Computed values

Task: estimate the SevenNet-0 (machine-learned potential) result for Rb$_2$CsNbS$_4$ (I$\bar{4}$2m) (remark: doubtful: it relaxed to a cell whose proportions differ from the given one's by over 8%).
Answer: bulk modulus B$_0$ 13 GPa